{"compound": "potassium palladium selenide KPd6Se2", "space_group": "P4/mmm", "method": "r2SCAN", "enthalpy of formation [eV per atom]": -0.36}
{"compound": "zinc indium gallium telluride ZnInGaTe4", "space_group": "I-4", "system": "(103) slab", "method": "r²SCAN+rVV10", "specific surface energy [J/m²]": 0.53}